Simulation summary

Calculations on Sc$_{2}$Ru$_{4}$GaSn (P4/mmm, no. 123) with vdW-DF2 yield an electronic DOS in a window of about ±0.2 eV centered on the Fermi energy of 1.195 states/eV per atom.
Calculations on MgCd$_{2}$SnSe$_{4}$ (Imm2, no. 44) with DFT (LDA) yield an electronic DOS in a window of about ±0.2 eV centered on the Fermi energy of 0.167 states/eV per atom.